Formula & Space group & Case & Functional & m$_e$* [m0] \\
\hline
C$_{13}$H$_{12}$N$_2$O$_2$ & P$\bar{1}$ & (001) biaxial strain, ε = +1.6% & DFT-LDA & 7.78 \\
MgBe4SSe4 & R3m & - & r2SCAN meta-GGA & 0.38 \\
Al$_5$AsP$_2$Sb$_2$ & Imm2 & under 6 GPa pressure & TASK & 0.49 \\
tin(IV) sulfide & - & 2D sheet & GGA-PBEsol & 0.37 \\